Calculated properties

## SiO2 on Si(110), Si dangling bond (backed by three O) with added F (charge 0; 4.6 Å into the amorphous SiO2 from the interface; nearest its centre are F at 0.8 Å, Si at 0.8 Å and O at 2.0 Å) in a stack
PBEsol on HSE06 geometries results
remark: atoms' shifts narrowly missed their lab check; one small model of the interface
initial-state Si 2p binding-energy shift caused by the defect (one atom 3.5 Å from the defect's centre): 0.05 eV
initial-state O 1s binding-energy shift caused by the defect (one atom 3.7 Å from the defect's centre): 0.03 eV
initial-state O 1s binding-energy shift caused by the defect (mean over 2 atoms 3.8 Å from the defect's centre): 0.00 eV
initial-state O 1s binding-energy shift caused by the defect (one atom 3.9 Å from the defect's centre, the lower in value of 2 sorts there): -0.08 eV
initial-state O 1s binding-energy shift caused by the defect (one atom 3.9 Å from the defect's centre, the higher in value of 2 sorts there): -0.02 eV
initial-state Si 2p binding-energy shift caused by the defect (one atom 3.9 Å from the defect's centre): -0.03 eV